Calculated properties

DFT-r2SCAN gives Li interstitial at the C core of the vacancy-type Frank partial in silicon carbide (SiC) [P63mc, No. 186] (polytype 4H, Burgers vector b = 1/4[0001], line sense ⟨11-20⟩, fault lying in (0001), best core structure located, defects 12.3 Å apart along the core) a d_NN(Li), bulk, q = +1 of 1.89 Å and a Löwdin atomic charge on Li in the bulk (q = +1) of 0.79 e.